Computed values

Within r2SCAN+D3(BJ), a neutral S-site vacancy (V_S) (next to 3 Ta) in TaWS4 in P-6m2, #187 (24-atom cell) is found to have a density of states within about 0.4 eV of the Fermi level of 0.201 states/eV per atom.